PBEsol ΔSCF on r2SCAN+rVV10 geometries gives dimerized Si(100) (2×1) with a monolayer of Br, one on each dimer atom (remark: its lab check passed, but had no case like this) a core-level Si 2p3/2 binding energy (interior line, about 6 Å deep, from the vacuum level, calibrated to one measured line) of 104.76 eV.